orthorhombic Ga<sub>7</sub>Si<sub>2</sub>P<sub>7</sub> in Pmm2
functional: r2SCAN
V/N: 20.2 Å³/atom

GaSbSe in P3m1
functional: r2SCAN+rVV10
mass density: 5.22 g cm⁻³
E<sub>hull</sub> (compound itself excluded from the hull): 63 meV atom⁻¹
cohesive energy: 3.23 eV/atom